Calculated properties

DFT-r2SCAN gives a (2-1-16)-oriented rhombohedral CdPd₇BrF₁₅ surface (R3, rhombohedral) (remark: perhaps lowered by a distortion) a surface energy of 0.6 J/m2.
r²SCAN+rVV10 gives hexagonal strontium copper phosphide SrCuP (P6₃/mmc, hexagonal) a volume of 20 Å³/atom.
DFT-r2SCAN gives a (103)-oriented tetragonal yttrium cobalt boride YCo₂B₂ surface (I4/mmm, tetragonal) (no spin) a surface energy of 2.2 J/m2.
DFT-r2SCAN predicts that Ti3Si2 (P6322) has a shear modulus of 91 GPa and a Young's modulus of 227 GPa.